Calculated properties

copper magnesium tin telluride (Cu2MgSnTe4) (I-4) by r²SCAN+rVV10 (remark: may be too low, without LO-TO splitting) → highest lattice vibrational frequency 269 cm⁻¹
zinc vanadium oxide (Zn2VO4) (Imma) by r²SCAN+U → highest lattice vibrational frequency 736 cm⁻¹, highest zone-centre LO frequency 736 cm⁻¹, mean vibrational frequency 344 cm⁻¹, Debye temperature from the mean phonon frequency 659 K, largest gap in the phonon spectrum 0 cm⁻¹, zero-point energy 63.9 meV atom⁻¹
scandium gallium oxide (Sc3GaO) (Cmcm) by DFT (r2SCAN) → highest lattice vibrational frequency 400 cm⁻¹, mean vibrational frequency 232 cm⁻¹, Debye temperature from the mean phonon frequency 445 K, largest gap in the phonon spectrum 18 cm⁻¹, zero-point energy 43.1 meV atom⁻¹, c_v at 298 K 0.504 J g⁻¹ K⁻¹
Bi2Te2S (P21/m) by r²SCAN+rVV10 → highest lattice vibrational frequency 262 cm⁻¹, highest zone-centre LO frequency 262 cm⁻¹, mean vibrational frequency 100 cm⁻¹, Debye temperature from the mean phonon frequency 193 K, largest gap in the phonon spectrum 33 cm⁻¹, zero-point energy 18.7 meV atom⁻¹
strontium indium chromium oxide (Sr3InCrO6) (R-3c) by r²SCAN+U → highest lattice vibrational frequency 597 cm⁻¹, mean vibrational frequency 295 cm⁻¹, Debye temperature from the mean phonon frequency 565 K, largest gap in the phonon spectrum 0 cm⁻¹, zero-point energy 54.8 meV atom⁻¹, c_v at 298 K 0.432 J g⁻¹ K⁻¹
Mn3AlB4 (Pmmm) by DFT (r2SCAN) → highest lattice vibrational frequency 887 cm⁻¹, mean vibrational frequency 433 cm⁻¹, Debye temperature from the mean phonon frequency 830 K, largest gap in the phonon spectrum 60 cm⁻¹, zero-point energy 80.5 meV atom⁻¹, c_v at 298 K 0.592 J g⁻¹ K⁻¹
NbSbO5 (C2/c) by DFT (r2SCAN) → highest lattice vibrational frequency 985 cm⁻¹, highest zone-centre LO frequency 981 cm⁻¹, mean vibrational frequency 397 cm⁻¹, Debye temperature from the mean phonon frequency 762 K, largest gap in the phonon spectrum 23 cm⁻¹, zero-point energy 73.8 meV atom⁻¹
copper iron fluoride (Cu2FeF6) (P21/c) by r²SCAN+U → highest lattice vibrational frequency 523 cm⁻¹, mean vibrational frequency 255 cm⁻¹, Debye temperature from the mean phonon frequency 488 K, largest gap in the phonon spectrum 18 cm⁻¹, zero-point energy 47.3 meV atom⁻¹, c_v at 298 K 0.654 J g⁻¹ K⁻¹